r²SCAN run on the 180° domain wall on (21-30) in wurtzite ZnO, an IDB* with a kink every 2½ cells, whose step moves those kinks, at -2% biaxial strain across the polar axis (remark: not checked against measurements) finished: wall energy = 215.7 mJ/m², barrier for the whole wall to move one step = 114.1 mJ/m², change in polarization across the wall = 186.8 μC/cm²
rev-vdW-DF2 run on surface-bound SiF₃N(CH₃)₂ on silicon-terminated CoSi₂(111) finished: zero-point energy change on adsorption = 0.02 eV, net Bader charge on the adsorbate = 0.01 e, work function change on adsorption (one adsorbate per 1.12 nm²) = -0.58 eV, highest harmonic wavenumber of the adsorbate = 3026 cm-1
RPBE ΔSCF on r2SCAN+rVV10 geometries run on uncovered (110) face of tungsten, O atom (in CO; bonded to C) of reacted Mo(CO)6 (split into C5MoO5 (on W) and CO (on W)), coverage 0.88 per nm² (remark: its lab check passed, but had no case like this; other products may be lower) finished: core-level O 1s binding energy (from the Fermi level, calibrated to one measured line) = 530.96 eV
B3LYP-D4/C-PCM with 12 explicit outer waters run on aqueous [Ru(C2H8N2)2(H2O)2]³⁺, octahedral, doublet, ligand bound by 4 amine N; ligand, in any protonation state: ethylenediamine finished: mean bond length from Ru to the ligand's amine N = 2.104 Å, mean bond length from Ru to water = 2.093 Å, number of hydrogen bonds donated to the outer waters = 9, number of hydrogen bonds accepted from the outer waters = 2
r²SCAN run on β-Si₃N₄, (v_N + Hᵢ) complex, charge -3, Cs symmetry, local vibrational mode: the highest of 2, mainly a stretch of Si-H finished: share of the mode's kinetic energy (on the defect's H) = 0.97, share of the mode's kinetic energy (on a Si 1.56 Å from the defect's H) = 0.02, angle of the motion from the c axis (for the defect's H) = 90 degrees
r²SCAN run on non-crystalline In–Ga–Zn oxide with [In]:[Ga]:[Zn] = 2:1:1, O atom (bonded to 1 In and 2 Ga; 3.59 Å from the defect) at an O vacancy holding two H (charge 0; as two H on metals; the missing O was bonded to 1 In, 1 Ga and 1 Zn; nearest metals Zn at 1.5 Å, Ga at 2.0 Å, In at 2.2 Å, Ga at 2.8 Å and Zn at 3.7 Å) (remark: such values missed their lab check; a learned potential made the glass) finished: quadrupole coupling C_Q of ¹⁷O = 5.50 MHz, field-gradient asymmetry η = 0.55
PBEsol on rescaled r2SCAN geometries (VASP) run on BAs [F4̄3m, #216], Se solute atom at an As lattice site, coherent TB on (111),, a rotation twin, charge +1 (remark: not checked against measurements; uncertain by about 0.005 eV from the potential step across the fault) finished: segregation energy (on the site nearest the fault plane, negative if bound, from the side of the polar fault on which the guest's energy is lower) = 0.021 eV, segregation energy (on the lowest site near the fault, negative if bound, from the side of the polar fault on which the guest's energy is lower) = -0.004 eV
ωB97M-V/SMD//B3LYP-D4 run on the aqueous cleavage of the Si-C bond of SiF3-CH3 (a cluster model of a low-k organosilicate) by HF2⁻, 2 further explicit waters, etchant at 1 mol/L, associative path (remark: this method missed its lab check) finished: electronic energy of the reactant complex relative to the separated reactants = -16.8 kJ/mol, electronic energy of the first transition state relative to the separated reactants (Si-F forms and H transfer) = -15.8 kJ/mol, electronic energy of the first intermediate relative to the separated reactants (adduct) = -48.9 kJ/mol, electronic energy of the second transition state relative to the separated reactants (Si-F forms and H transfer) = -22.8 kJ/mol, electronic energy of the second intermediate relative to the separated reactants (adduct) = -26.8 kJ/mol, electronic energy of the third transition state relative to the separated reactants (Si-C breaks and H transfer) = 55.3 kJ/mol
LAK on r2SCAN geometries run on InGaZnO₄ with an amorphous structure, O atom (bonded to 2 Ga and 1 Zn; 2.82 Å from the defect) at an O vacancy holding one H (charge +1; as H on metal; the missing O was bonded to 2 Ga and 1 Zn; nearest metals Ga at 1.9 Å, Zn at 2.4 Å, Ga at 2.9 Å, Ga at 3.0 Å and In at 3.5 Å) (remark: such values missed their lab check; a learned potential made the glass) finished: quadrupole coupling C_Q of ¹⁷O = 5.45 MHz
r²SCAN run on amorphous Ga-Zn oxide (Ga:Zn = 1:5), Zn atom (bonded to 4 O; 3.93 Å from the defect) at an O vacancy holding two H (charge +2; as one H on metal and a hydroxyl; the missing O was bonded to 4 Zn; nearest metals Zn at 2.1 Å, Zn at 2.2 Å, Zn at 2.3 Å, Zn at 2.8 Å and Zn at 3.7 Å) (remark: such values missed their lab check; a learned potential made the glass) finished: quadrupole coupling C_Q of ⁶⁷Zn = 30.5 MHz, field-gradient asymmetry η = 0.25
ωB97M-V/SMD//B3LYP-D4 run on the aqueous cleavage of the Si-O bond of Si(OH)3-OTi(OH)3 (a cluster model of a silicate of Ti) by HF2⁻, 3 further explicit waters, etchant at 1 mol/L, associative path (remark: this method missed its lab check; includes the metal's uptake of water; the metal may hold too few waters; forms with a further bridge, which can be much lower, were left out) finished: Gibbs energy of the reactant complex relative to the separated reactants (25 °C) = -5.3 kJ/mol, Gibbs energy of the first transition state relative to the separated reactants (Si-F forms and H transfer, 25 °C) = 44.1 kJ/mol, Gibbs energy of the intermediate relative to the separated reactants (adduct, 25 °C) = 18.1 kJ/mol, Gibbs energy of the second transition state relative to the separated reactants (Si-O breaks, 25 °C) = 33.0 kJ/mol, Gibbs energy of the product complex relative to the separated reactants (25 °C) = 7.2 kJ/mol
rev-vdW-DF2 run on clean Ru(0001) single-crystal surface, ordered monolayer of the carboxylic acid C11H5F17O2 (R-COOH → RCOO* + ½ H2, R = 1H,1H,2H,2H-perfluorodecyl), 3.17 molecules per nm², 2 per cell finished: number of gauche bonds in the tails = 1 per cell, mean number of bonds to the surface = 2 per molecule, mean bond length from the molecule's O to the surface's Ru = 2.09 Å
ωB97M-V//ωB97X-D3(BJ) run on the gas-phase dissociative ionization e⁻ + PtBr → Pt⁺ + Br + 2 e⁻ (remark: not checked against measurements; includes a large, rough spin-orbit shift) finished: thermochemical threshold energy at 0 K = 11.56 eV
r2SCAN+rVV10 run on MeOH adsorbed on bare β-Ga2O3(010), coverage 0.73 per nm², intact (remark: the surface is metastable, as it has a lower form) finished: deformation energy of the surface = 0.32 eV, deformation energy of the adsorbate = 0.19 eV, interaction energy of the deformed adsorbate and surface = -2.42 eV, nonlocal dispersion term of the adsorption energy = -0.19 eV, zero-point energy change on adsorption = 0.05 eV, highest harmonic wavenumber of the adsorbate = 3140 cm-1
RPBE run on 5-atom aluminum nucleus on the clean ZrN(100) surface, lowest form found, unreacted with the surface (remark: the same calculation in r2SCAN+rVV10 missed its lab check) finished: binding energy per atom against isolated adatoms (positive if bound) = 0.26 eV, energy to detach one atom as an isolated adatom = 0.05 eV, energy per atom relative to the bulk metal = 0.20 eV, binding energy per atom against free atoms (positive if bound) = 2.96 eV, energy to split into adsorbed clusters of 3 and 2 atoms = 0.12 eV
DFT-LDA run on stack of two oppositely oriented ZrSe₂ monolayers halfway between the AbC AcB and AbC BaC arrangements, sites lettered from the bottom, anions in capitals (remark: not checked against measurements; rough, as the gap is nearly or fully closed) finished: energy relative to AbC AcB stacking = 11.97 meV per unit cell, interlayer spacing between the facing atomic planes = 3.006 Å
RPBE//r2SCAN+rVV10 run on clean Si(001)-(2×1) surface, reaction Si2H6(g) → Si2H5* + H* (dissociative adsorption) at facing atoms of two dimer rows (bare Si and bare Si), 2.36 nm² cell (remark: not checked against measurements; a state with two lone dangling bonds may have a lower, spin-polarized form) finished: reaction energy (from the separated reactants to the product) = -1.21 eV
transition-state theory with Eckart tunneling on ωB97M-V//ωB97X-D3(BJ) run on gas-phase silylation Ti(N(CH3)2)3Cp + SiH4 → Ti(N(CH3)2)3(SiH3) + CpH (remark: not checked against measurements) finished: log10 of the rate constant in cm³ molecule⁻¹ s⁻¹ (100 °C, high-pressure limit) = -48.1, log10 of the rate constant in cm³ molecule⁻¹ s⁻¹ (200 °C, high-pressure limit) = -40.8, log10 of the rate constant in cm³ molecule⁻¹ s⁻¹ (300 °C, high-pressure limit) = -36.0, log10 of the rate constant in cm³ molecule⁻¹ s⁻¹ (400 °C, high-pressure limit) = -32.6
transition-state theory on optB88-vdW//r2SCAN+rVV10 (no better than guessing on published processes) run on clean W(110) vs. a-Si₃N₄, σ(NH₂) = 4.3 nm⁻², σ(NH) = 4.3 nm⁻², initial uptake of WCl5 after the inhibitor bis(dimethylamino)dimethylsilane (100 Pa; a full layer wherever it stays), precursor at 10 Pa (remark: r2SCAN+rVV10 missed its lab check on sticking probabilities; first steps on ideal surfaces, not a film's selectivity; one patch of a glass that a learned potential made; the slab has a lower form; this approach missed its lab check on selectivity; uptake on W(110) is rough) finished: log10 of the uptake rate on W(110) over that on Si3N4 (250 °C) = 0.0, log10 of the uptake rate on W(110) over that on Si3N4 (400 °C) = 0.0, log10 of the uptake rate on W(110) over that on Si3N4 (550 °C) = 0.0
ωB97X-D3(BJ) run on gaseous Ir(thd)⁻, doublet, anion of: (2,2,6,6-tetramethyl-3,5-heptanedionato)iridium (remark: a ground state's spin is unsure) finished: shortest Ir-O distance (center to ligand) = 1.977 Å, longest Ir-O distance (center to ligand) = 2.182 Å, O-Ir-O angle = 96 degrees
rev-vdW-DF2 run on clean Cu₂O(111) surface, ordered monolayer of the sulfonic acid C10H5F17O3S (R-SO3H → RSO3* + H*, R = 1H,1H,2H,2H-perfluorodecyl, H* on a surface anion), 2.15 molecules per nm², 2 per cell (remark: not checked against measurements; a non-stoichiometric surface may be more stable; includes a rearrangement of the surface) finished: reaction energy per molecule (from the uncoated surface and the gas, negative if favourable) = -2.68 eV, reaction energy per area (from the uncoated surface and the gas, negative if favourable) = -5.8 eV/nm²
r2SCAN+rVV10//rev-vdW-DF2 run on *Ti(NH₃)I → *Ti(NH₃) + *I on the N/Ti-terminated TiN(100) facet (remark: the same calculation in rev-vdW-DF2 missed its lab check; the top lies below the separated reactants or products) finished: activation barrier from the adsorbed reactant = 0.56 eV
HSE06-D3(BJ)//r2SCAN+rVV10 run on amorphous HfF₄ model, reaction Hf* + 4 F* + 2 HBr(g) → Hf vacancy + HfF2Br2(g) + 2 HF(g) at a top Hf atom (originally bonded to 6 F), 1.39 nm² cell (remark: r2SCAN+rVV10 missed its lab check on which materials etch; one site of one small amorphous model) finished: overall reaction energy per atom removed = 2.94 eV
CCSD(T)//PBE0-D3(BJ) run on gas-phase reaction SbH2(NEtMe) → SbH + HNEtMe (remark: not checked against measurements; the products need a change of spin) finished: activation enthalpy at 298 K (one step) = 159.3 kJ/mol
r²SCAN run on Cu [Fm-3m], Te on Cu's site at the intrinsic stacking fault on (111) (remark: not checked against measurements) finished: segregation energy (on the site nearest the fault plane, negative if bound) = -0.162 eV
DFT-LDA run on Sr/Ta co-substituted anatase TiO₂ with 1 Sr and 2 Ta on the Ti sublattice per 16 f.u., lowest arrangement found, stress-free, space group C2, the ideal anatase cell's axes a ≤ b (remark: not checked against measurements) finished: lattice constant a = 3.759 Å, lattice constant b = 3.759 Å, lattice constant c = 10.040 Å, volume per formula unit = 35.46 Å³, largest deviation of a cell angle from 90° = 0.4 degrees
r²SCAN run on non-crystalline In–Ga–Zn oxide with [In]:[Ga]:[Zn] = 1:2:1, O atom (bonded to 2 In and 1 Ga; 3.05 Å from the defect) at interstitial H (charge -1; as a hydroxyl; nearest metals In at 2.5 Å, In at 2.6 Å, In at 2.6 Å, Ga at 2.9 Å and In at 3.0 Å) (remark: not checked against measurements; a learned potential made the glass; it may ionize in a larger cell; metals trap two of the electrons, and in HSE06 such forms are almost never as stable as charge +1; includes a lasting rearrangement of the glass; without the cell's charged background, about 0.2 eV higher per unit of positive charge; with the core hole its sign may differ) finished: initial-state O 1s binding-energy shift (relative to its element's mean in the defect-free film) = -0.31 eV, initial-state O 1s binding-energy shift (relative to the same atom without the defect) = -0.02 eV
ωB97M-V//ωB97X-D3(BJ) run on gas-phase dissociative electron attachment e⁻ + SiH3(OPh) → SiH2(OPh) + H⁻ (remark: not checked against measurements) finished: thermochemical threshold energy at 0 K = 3.19 eV
DD-PBE0 run on F_O in amorphous In-Ga-Zn-O (In:Ga:Zn = 5:1:3), at an O site originally bonded to Ga at 1.88 Å, In at 2.16 Å, In at 2.18 Å, In at 2.23 Å, Fermi level at the conduction band minimum, against ½F2 and ½O2 (remark: a learned potential made the glass; not checked against measurements; one site in one model) finished: formation energy (charge +1) = -0.99 eV
RPBE//rev-vdW-DF2 run on dissociation of Mo(NH₃)(PF₃)* into Mo(PF₃)* and NH₃* on Mo/N-terminated β-Mo₂N(001) (remark: this method puts whole depositions too far uphill; the program warned about an electronic state) finished: reaction energy (each species adsorbed separately) = -0.03 eV
harmonic transition-state theory on r2SCAN+rVV10//rev-vdW-DF2 run on *SiFI₂ → *SiI₂ + *F on the Ni/Si-terminated NiSi(111) facet (remark: the same calculation in rev-vdW-DF2 missed its lab check on barriers; no saddle was found on the path) finished: log10 of the forward rate constant in s⁻¹ (200 °C) = 7.5, log10 of the forward rate constant in s⁻¹ (300 °C) = 8.6, log10 of the forward rate constant in s⁻¹ (400 °C) = 9.3
PBEsol ΔSCF on r2SCAN geometries run on W(110)/a-Al₂O₃/W(110), Al atom (bonded to 2 O at 1.80 to 1.85 Å, 3 W at 2.61 to 3.24 Å and 1 Al at 2.81 Å; 2.1 Å into the amorphous Al2O3 from the electrode's outer plane) in a stack (remark: atoms' shifts narrowly missed their lab check; one small model of the interface; the stack has a lower, rebuilt form; the oxide's binding energies are probably too high) finished: core-level Al 2p binding energy (from the Fermi level, calibrated to one measured line) = 73.38 eV